Calculated properties

LuScS2Br2, neutral Lu vacancy in a sheet, 36-atom cell, from the pure elements | GGA-PBEsol | energy of formation 9.5 eV
ordered Nb3Al0.5Ga0.5 (Pm-3, no. 200), neutral point defect Nb_Ga, 32-atom simulation cell, with respect to the elemental phases | PET-MAD-S 1.6 (machine-learned potential) | energy of formation 1.2 eV
BaPt2Ga2 (P4/nmm, no. 129), neutral point defect V_Ga (5-fold site), 30-atom simulation cell, with respect to the elemental phases | GGA-PBEsol | energy of formation 1.8 eV
Cd5ZnS4Se2 (P3m1, no. 156), neutral point defect Zn_Se (site 1 of 2), 36-atom simulation cell, with respect to the elemental phases | HSE (remark: doubtful: it includes the strain energy of another functional's geometry) | energy of formation 3.8 eV